Computed values

At the r²SCAN + spin-orbit coupling level, MgMnTe4 (space group P21/c) shows a magnetic anisotropy constant of 0.18 MJ/m³ and a magnetic anisotropy energy of 0.19 meV per magnetic atom.
At the HSE06 + spin-orbit coupling level, tantalum(IV) oxide (TaO₂) (space group I4₁/a, #88) shows a undoped Seebeck coefficient (600 K) of -678 μV/K.
According to r2SCAN, the 193Ir Mössbauer spectrum of IrCu2Zn5 (space group I4/mmm) has a quadrupole splitting (Ir) of -0.27 mm/s, a field gradient Vzz (Ir) of -1.77 ×10²¹ V/m² and a field gradient's asymmetry (Ir) of 0.00.
According to r²SCAN with HSE06 band edges, a Nb interstitial (Nbᵢ) in rhombohedral lithium metaniobate (space group R3c, #161) has a zero phonon line (hole capture at charge +4) of 3.91 eV, a relaxation energy (hole capture at charge +4) of 0.86 eV, a mean phonon energy (hole capture at charge +4) of 74 meV, an emission peak if radiative (hole capture at charge +4) of 3.05 eV and an emission width at 300 K (hole capture at charge +4) of 0.63 eV.